- monoclinic HfO2, Ti atom occupying a Hf lattice site, charge -1, spin 1/2, about C1 symmetry, nucleus: Hf with 7 O at 2.05 to 2.26 Å, 3.4 Å from the atom with the most spin: HSE06 (remark: hardly checked against measurements for such a metal; the isotropic part lacks core polarization) ¹⁷⁷Hf isotropic hyperfine parameter a_iso 7.71 MHz, ¹⁷⁷Hf anisotropic hyperfine parameter b (A∥ = a + 2b) 0.19 MHz